First-principles data

CdY2Ag (space group P4/mmm), +2.4% biaxial strain in the (001) plane; HSE06 hybrid DFT; atomic volume 26.1 Å^3/atom
half-Heusler ZrPdGe (space group F-43m); MS2 (remark: doubtful: the cell isn't fully relaxed); atomic volume 19.0 Å^3/atom
cesium calcium bromide (CsCaBr₃) (space group P4/mbm, no. 127); r2SCAN meta-GGA; formation energy per atom -2.37 eV atom⁻¹
Al₄Rh₂Ru (space group Cmmm, no. 65); rev-vdW-DF2; near-Fermi-level density of states (DOS, window half-width ≈ 0.2 eV) 0.391 states/eV per atom
Cu₃AuLi₂ (space group P4/mmm, no. 123); r2SCAN meta-GGA; atomic volume 13.2 Å^3/atom
AuLa₂Si₃ (space group P6̄m2, no. 187); r2SCAN meta-GGA; c-axis resistivity–mean free path product 56.99 10⁻¹⁶ Ω m²
TiHfN₂O (space group I4mm, no. 107); DFT (PBEsol); atomic volume 15.5 Å^3/atom
LaMnFeSi2 (space group I-4m2); HSE06 hybrid DFT; net magnetic moment μ 1.38 μB/atom
AlIn₅As₆ (space group P4̄m2, no. 115); r2SCAN meta-GGA; atomic volume 27.5 Å^3/atom
CaKSb (space group P4/nmm, no. 129); HSE06 hybrid DFT; calculated band gap 2.15 eV
Ag₂PdZr (space group I4/mmm, no. 139); DFT-LDA (remark: without LO-TO splitting); maximum zone-center phonon frequency (no LO-TO splitting) 215 cm⁻¹
Pb₃Ge₇ (space group R3m, no. 160), lattice parameters set to Sn₃Ge₇ values; HSE06 hybrid DFT; calculated band gap 0.00 eV
cadmium cyanamide (CdCN₂) (space group R3̄m, no. 166), uniaxially strained by +1.5% along [112̄0]; BLYP; energy relative to the unstrained structure 0.646 meV atom⁻¹; σ (uniaxial, tension positive) 1.023 GPa
CsCaBrCl2 (space group P4/mbm); optB88-vdW (remark: doubtful: it includes the strain energy of another functional's geometry); ΔE_mix vs. P4/mbm CsCaCl₃ and P4/mbm CsCaBr₃ 0.166 meV atom⁻¹
ZnPbCdMgSe₄ (space group I4̄, no. 82), uniaxially strained by +1% along [110]; HSE06 hybrid DFT; calculated minimum direct band gap 2.823 eV
Heusler Co₂FeGe, uniaxially strained by +2.4% along [110]; r2SCAN meta-GGA; D_calc 8.723 g cm⁻³; average nearest-neighbor distance ⟨dNN⟩ 2.458 Å; shortest Ge nearest-neighbour distance 2.458 Å; longest Ge–X distance (X = first-shell neighbor) 2.500 Å; mean transverse normal strain -0.624 %
SrAuBi (space group F-43m); DFT (PBEsol); near-Fermi-level density of states (DOS, window half-width ≈ 0.4 eV) 0.153 states/eV per atom
Sr3SSe2 (space group P-3m1); DFT (PBEsol) (remark: without LO-TO splitting); maximum zone-center phonon frequency (no LO-TO splitting) 231 cm⁻¹
FeK₂GeTe₄ (space group I4̄2m, no. 121), uniaxially strained by -0.5% along [001]; M06-SX; calculated band gap 1.09 eV
HgCa₂NSb (space group P4/mmm, no. 123); DFT (PBEsol); near-Fermi-level density of states (DOS, window half-width ≈ 0.2 eV) 0.275 states/eV per atom; Hill-averaged shear modulus GH 36.67 GPa; modulus of elasticity (Hill average) 92.99 GPa; elastic stiffness c11 123.0 GPa; elastic stiffness c12 25.04 GPa; elastic stiffness c13 48.49 GPa
ZnPd₅V (space group P4/mmm, no. 123); PET-OMat-S (machine-learned potential); atomic volume 15.6 Å^3/atom
Pb₂Ge₂STe₃ (space group R3m, no. 160); HSE06 hybrid DFT; calculated band gap 1.01 eV
Ge₂IBr₃ (space group P3̄m1, no. 164); r2SCAN+rVV10; formation energy per atom -0.71 eV atom⁻¹
Ti₄C₃Si (space group Pmm2, no. 25); r2SCAN meta-GGA; atomic volume 12.4 Å^3/atom
Al₂GaIn₃N₆ (space group P3m1, no. 156); M06-SX; atomic volume 12.9 Å^3/atom
FeNi5 (space group P4/mmm); MACE-MPA-0 (machine-learned potential); B0 202 GPa
wurtzite boron arsenide; r2SCAN meta-GGA; lattice parameter a 3.367 Å; length of lattice vector c 5.578 Å; D_calc 5.197 g cm⁻³; average nearest-neighbor distance ⟨dNN⟩ 2.067 Å; mean As–neighbor distance (4 nearest neighbors) 2.072 Å [experiment: BAs (F-43m): density 5.22 g/cm³]
ZnVSc₂ (space group P4/mmm, no. 123), lattice parameters set to Sc₂NbZn values; HISS; near-Fermi-level density of states (DOS, window half-width ≈ 0.2 eV) 0.475 states/eV per atom
Zr6ZnSn (space group Pm-3); DFT (PBEsol) (remark: without LO-TO splitting); maximum zone-center phonon frequency (no LO-TO splitting) 245 cm⁻¹
AuPd₂V (space group P4/mmm, no. 123); PBEsol+DMFT; maximum long-time d-shell magnetic moment in the paramagnetic phase 0.800 μB; max. d-shell μ_inst 2.116 μB; effective mass enhancement 1.523
Ca2Os2Ge2C (space group C2/m); DFT (PBEsol); formation energy per atom -0.41 eV atom⁻¹
NbTa₂SiC₄ (space group P3m1, no. 156); SCAN (remark: doubtful: it includes the strain energy of another functional's geometry); formation energy per atom -0.02 eV atom⁻¹